DFT results

1. bare Ru(0001) surface, C atom (bonded to H and 2 C; one of 2 alike) of intact adsorbed PhSH, coverage 0.99 per nm²: RPBE ΔSCF on r²SCAN+rVV10 geometries (remark: not checked against measurements; at best metastable, as a reacted form is lower) core-level C 1s binding-energy shift (relative to C bonded to H and 2 C in gaseous PhSH, a mean over 2 such atoms, after adding the adsorbate-free surface's work function) -0.69 eV